Calculations on NbW7 (P4/mmm) with hybrid DFT (HSE06) yield a calculated E_g of 0.00 eV.
With hybrid DFT (HSE06), we obtain for BaSrFeTaO6 (F-43m) (remark: not the ground state) a magnetization M of 0.50 μB/atom.
Calculations on Al3P2As (P3m1) with rMGGAC yield a calculated direct gap E_g,dir of 3.244 eV.
With DFT (LDA), we obtain for Ca2SnBi (P4/mmm) a DOS within ~0.4 eV of E_F of 0.467 states/eV per atom.
Calculations on NiRhAl2 (P3m1) with DFT (PBEsol) yield an elastic tensor component C13 of 91.73 GPa, an elastic tensor component C33 of 325.1 GPa, an elastic tensor component C44 of 50.92 GPa, a polarization-averaged intraband plasma energy of 4.972 eV, a basal-plane Drude plasma energy ħω_p of 5.603 eV and a Drude ħω_p (c-axis component) of 3.373 eV.
Calculations on Mg2ScGe (P4/mmm) with hybrid DFT (HSE06) yield a V/N of 19.4 Å3/atom.
With DFT (r2SCAN), we obtain for Li3Tl2Br5 (C2/m) a V/N of 27.8 Å3/atom.
With DD-RSH-CAM+SOC, we obtain for InAlGa2O6 (Cm) a calculated direct gap E_g,dir of 5.826 eV.